DFT results

We ran HSE06 on r2SCAN+rVV10 geometries on perovskite CaTiO3 with 4 Ca replaced by Ba and 4 Ti by Zr in a supercell of 8 formula units (one quasi-random cell, stress-free) (remark: not checked against measurements; the perovskite cell's tilts and polarity may come from its cation order) and found that its total energy minus the combined energy of 0.5 CaTiO3 and 0.5 BaZrO3, each in the perovskite structure is 271.1 meV per formula unit.